Simulation summary

At the HISS level, KLa2MnO5 (Immm) shows a magnetic moment of 0.44 μB/atom.
According to DFT (PBEsol), PtSnS (Pca21) has a formation energy from the elements of -0.65 eV/atom.
According to DFT (PBEsol), a neutral Se-site vacancy (VSe) (6-fold site) in a sheet of In3Se4 (28-atom cell) (remark: doubtful) has an E_vac − EF of 4.98 eV.
According to HSE12+SOC, the (110) surface of Au3Cu2Ge (P4/mmm) (6.6 Å film) has a density of states within about 0.2 eV of the Fermi energy of 0.319 states/eV per atom.
At the HSE06 hybrid DFT level, Ag-site Sn (SnAg) in chalcopyrite AgAlS2 (1 in 8) (remark: doubtful) shows a theoretical largest eigenvalue gap in the neighborhood of the Fermi level of 1.583 eV, a total spin magnetic moment of the cell of 0.250 μB and a maximum local spin moment of 0.074 μB. Experimentally, undoped AgAlS2 (chalcopyrite, I-42d) has a band gap of 3.13 eV.
According to HISS, Zn substituting for Li in LiScTi2O6 (Pmc21) (1 in 4) has a theoretical largest eigenvalue gap in the neighborhood of the Fermi level of 4.320 eV, a theoretical energy separation between the highest filled and lowest empty states of 0.647 eV, a total spin magnetic moment of the cell of 1 μB and a maximum local spin moment of 0.355 μB.
At the r2SCAN meta-GGA level, the (110) surface of CrMn2C (Cmcm) (7.6 Å film) (remark: doubtful) shows an E_vac − EF of 4.20 eV.
At the r2SCAN meta-GGA level, a neutral Ba-site vacancy (VBa) (site 2 of 2) in Ba3ScBi2O9 (P-3m1) (30-atom cell, from the pure elements) shows a ΔEf of 7.65 eV.